DFT results

At the r2SCAN+rVV10 level, an unsupported (110) slab of rutile TiO2 (space group P42/mnm) containing 6 cation layers (2×1 surface cell, unpassivated surfaces, 2 La_Ti and 1 V_O per 38 Å² supercell, dopants in the first (outermost) cation layer) (remark: not checked against measurements; the k-mesh can miss a band edge) shows an ionisation potential of the dopant-side surface of 7.42 eV, an ionization energy at the surface far from the dopants of 7.65 eV, a χ (dopant-side surface) of 5.06 eV, an electron affinity (E_vac − EC), far face of 5.29 eV and a calculated Eg (counting any surface states) of 2.36 eV.
At the r2SCAN+rVV10 level, rock salt Zn0.67Mg0.33O with S on 2.08% of the anion sites (0 GPa, Zn32Mg16O47S quasirandom supercell, single configuration) shows an effective number of nearest neighbors of S of 6.0 and an average bond distance of S to its bonded neighbors of 2.287 Å.
At the r2SCAN with semicore states level, an O atom (bonded to 1 In and 2 Ga at 1.83 to 2.08 Å) in amorphous In-Ga-O with In:Ga = 1:2 (quenched structure 6, no defects) (remark: such values missed their lab check; a learned potential made the glass) shows a ¹⁷O quadrupole coupling constant (C_Q) of 5.76 MHz.
At the RPBE//rev-vdW-DF2 level, the reaction CH3CH2I* → C2H5* + I* on Mo(110) precovered with 10.7 F per nm² (1.12 nm² cell) (remark: the layer rearranges into a higher form than its reference, and a lower one may exist; the layer has a lower arrangement that the search missed; further bonds break past the saddle) shows an Ea of the reverse step, with the products adsorbed apart as the reference of 1.62 eV.
At the r2SCAN+rVV10 level, the etch step (*Ge)2(*SiH)Ge• + CH3F(g) → (*Ge)2(*SiH)GeF + CH3(g) (the dangling bond taking F from CH3F) on Si0.5Ge0.5(100)(2×1) with two H per dimer (one on each atom) (1.22 nm² surface cell) (remark: one random arrangement of the alloy) shows a final-state length of the newly formed Ge–F bond of 1.77 Å.
According to HSE06 on r2SCAN+rVV10 geometries, P42/nmc ZrO2 with 3.12% of the anion sites occupied by N and 3.12% by Cl (variable-cell relaxation to zero stress, Zr32O60N2Cl2 supercell) (remark: not checked against measurements; the tetragonal cell is distorted, and is tetragonal only on average) has a HOMO energy relative to the polar Pca2_1 phase, anion-aligned of -0.07 eV and a conduction-band offset relative to the polar Pca21 phase (anion-aligned) of 0.10 eV.
According to BEEF-vdW on rev-vdW-DF2 geometries, an ordered monolayer of the aminosilane C10H17NSi (O-H* + R-SiMe2(NMe2) → O-SiMe2R* + HNMe2, R = phenyl) on ZrO2(-111) (monoclinic), hydroxylated, 4.5 bridging OH·nm⁻² (areal density 2.25 nm⁻², 1-molecule supercell) (remark: not checked against measurements) has a SAM formation energy per molecule vs the unfunctionalized surface and gas-phase precursor (negative if exothermic) of -0.97 eV.
At the PBEsol ΔSCF on r2SCAN+rVV10 geometries level, an O atom (in C3H9O4Si; bonded to C and Si; accepting an H bond from O) of the adsorbed product of the step O-SiHMe(OEt)* + O3 → O-SiH(OEt)(OOOMe)* (earlier: SiHMe(OEt)2 binds at O-H and loses OEt as EtOH) on (101) surface of α-cristobalite SiO2 with a single-silanol density of 4.9 nm⁻² (surface concentration Γ = 0.61 nm⁻²) (remark: its lab check passed, but had no case like this; the product may have lower forms) shows an O 1s binding energy (referenced to the vacuum level of the adsorbate-free surface, calibrated to one measured line) of 538.22 eV and an O 1s core-level shift with respect to the substrate line of 0.28 eV.
At the HISS level, O interstitial near the amorphous HfO2/amorphous InGaZnO4 interface (site 5.9 Å into a-InGaZnO4 as measured from interface 2, bonding partners 1 In + 1 O + 1 Zn and 1 Ga + 1 In + 1 Zn in charge states 0 and -2, respectively) (remark: one site in one model; a metastable level in HSE06; its depth differs with its charge; the same calculation in HSE06 missed its lab check) shows a thermodynamic charge-state transition energy (-1/-2) measured from the valence band top of amorphous InGaZnO4 of 1.83 eV.
At the LAK on r2SCAN geometries level, an O atom (bonded to 2 Ga and 1 Zn; 3.34 Å from the defect) at interstitial H (charge -1; as H on metal; nearest metals Ga at 1.6 Å, Zn at 2.0 Å, Ga at 3.1 Å, Zn at 3.1 Å and Zn at 3.2 Å) in amorphous Ga-Zn-O with Ga:Zn = 5:1 (remark: such values missed their lab check; a learned potential made the glass; usually not the lowest form at this charge; includes a lasting rearrangement of the glass) shows a ¹⁷O quadrupole coupling constant (C_Q) of 4.58 MHz.
According to r2SCAN+rVV10, Pd4 cluster on Pt(111) (adsorption only, no surface reaction) (remark: this method missed its lab check; the program warned about an electronic state) has a flat-lying to heaped or upright conversion energy of 1.24 eV.
At the RPBE on r2SCAN geometries level, Si_V in hexagonal vanadium nitride (VN) in #187 (remark: not checked against measurements) shows a dissolution energy of Si with elemental bulk Si and V as reference states of 3.67 eV.
At the optB88-vdW on rev-vdW-DF2 geometries level, an ordered monolayer of the phosphonic acid C2H7O3P (R-PO(OH)2 → RPO3H* + ½ H2, R = ethyl) on adsorbate-free Ni(111) surface (areal density 3.85 nm⁻², 1-molecule supercell) (remark: not checked against measurements) shows a SAM formation energy per molecule vs the unfunctionalized surface and gas-phase precursor (negative if exothermic) of -1.70 eV.
According to r2SCAN+rVV10, the reaction As-Se + HCl → As-Cl + H-Se of one molecule with one As-Se bond in As2Se3 glass (at one 2.43 Å bond picked for a low transition state and for a low product, with the attacked As bonded to 3 Se, and the leaving Se to 2 As at an angle of 88° to the bond, with the molecule beside it, before it reacts) (remark: a learned potential made the glass) has a net charge on the attacked As by Bader partitioning of 0.56 e, a Bader charge on the leaving Se atom of -0.39 e, a Bader charge on the Cl atom of the molecule of -0.38 e and a net Bader charge on the transferring H of 0.32 e.
At the rev-vdW-DF2 level, the reaction Si(CH3)(N(C(CH3)(NCH(CH3)2))(CH(CH3)2))* → SiN(C(CH3)(NCH(CH3)2))(CH(CH3)2)* + CH3* on Co(0001) (remark: this method missed its lab check) shows an activation energy from the adsorbed reactant of 1.60 eV.
According to RPBE//rev-vdW-DF2, CHCCHCCHC on Rh(100) (remark: the same calculation in rev-vdW-DF2 missed its lab check) has an E_form using CH4 gas and H2 gas as references of 7.77 eV.
At the r2SCAN level, AlAs (F-43m) with 6.25% of the Al atoms replaced by Be (1.4×10²¹ cm⁻³) (neutral dopants in a periodic supercell, lattice constants fixed at the undoped r2SCAN values, -43m site symmetry) (remark: not checked against measurements) shows an avg. NN bond length at the Be atom of 2.316 Å, a Be off-center displacement of 0.00 Å and an average first-nearest-neighbor (1NN) distance at the host site prior to substitution of 2.459 Å.
At the r2SCAN ΔSCF level, Pt_Ti in rutile titanium dioxide (charge -2, atom: O with 2 Ti at 1.89 Å and 1 Pt at 2.05 Å, 2.1 Å from the defect) (remark: such values missed their lab check; the ground state's spin is unsure) shows a ΔBE(O 1s) vs. defect-free bulk of 0.25 eV, an O 1s initial-state CLS vs. defect-free bulk of 0.42 eV and a ΔEB(O 1s) due to final-state effects (vs. the pristine host) of -0.17 eV.
At the r2SCAN level, Ta on Ti's site in amorphous Ti38B25N37 (mean over sites) (remark: a learned potential made the glass) shows a net Bader charge of Ta of 1.80 e, a Bader atomic volume of Ta of 12.5 Å³, an on-site magnetic moment of Ta of 0 Bohr magnetons and a shortest Ta–X distance (X = any atom) of 2.04 Å.
According to HSE06, Ge on In's site in InAlP2 in P-4m2 (remark: a lower state may be missing; a charge may not be stable; this method missed its lab check) has a (0/−1) CTL above the VBM of 2.17 eV and a (0/−1) CTL below the CBM of 0.09 eV.
At the HSE06 on r2SCAN geometries level, an O atom (bonded to 1 In and 2 Ga; 2.72 Å from the defect) at an O vacancy holding two H (charge 0; as two H on metals; the missing O was bonded to 3 Ga and 1 Zn; nearest metals Ga at 1.7 Å, Ga at 2.0 Å, Ga at 2.4 Å, Zn at 2.7 Å and Ga at 3.5 Å) in amorphous In-Ga-Zn oxide (In:Ga:Zn = 1:4:1) (remark: such values missed their lab check; a learned potential made the glass) shows a ¹⁷O quadrupole coupling constant (C_Q) of 5.87 MHz.
At the rev-vdW-DF2//r2SCAN+rVV10 level, the reaction Al(acnac)3* → Al vacancy + Al(acnac)3(g) (acnac = 4-iminopent-2-en-2-olate) at a top Al atom (originally bonded to 6 F) on sixfold-coordinated site on the α-AlF3 (01-12) surface (1.92 nm² surface cell) (remark: not checked against measurements; a state may be metastable; crowded by its periodic images) shows an energy change on desorption of the etch product of 3.32 eV.
According to r2SCAN on HSE06 geometries, N on O's site next to a vacancy of Al in θ-Al2O3 in C2/m (charge +3, spin 1/2, on the Al site with 4 O at a mean 1.77 Å and the O site with 3 Al at a mean 1.83 Å, about Cs symmetry, nucleus: O with 4 Al at 1.82 to 2.03 Å, 3.23 Å from the atom with the most spin) (remark: in a test radical the isotropic part was over 25% off the all-electron value) has a ¹⁷O hyperfine coupling (Axx + Ayy + Azz)/3 of -2.72 MHz and an A_dip(¹⁷O) (A∥ = A_iso + 2A_dip) of -1.03 MHz.
At the PBEsol ΔSCF on r2SCAN+rVV10 geometries level, a surface Hf atom (bonded to 4 O, and to F of the adsorbate; 0.6 Å below the adsorbate-free surface's top heavy atom) beside reacted MoF6 (split into F4Mo (on Hf and O) and 2 × F (on Hf)) on clean m-HfO2(001) (surface concentration Γ = 0.95 nm⁻²) (remark: its lab check passed, but had no case like this; the surface is metastable, as it has a lower form; its calibration, in a metal, may not carry over; other products may be lower; less sure for a transition metal in a compound) shows a Hf 4f7/2 binding energy (referenced to the vacuum level of the adsorbate-free surface, calibrated to one measured line) of 21.87 eV.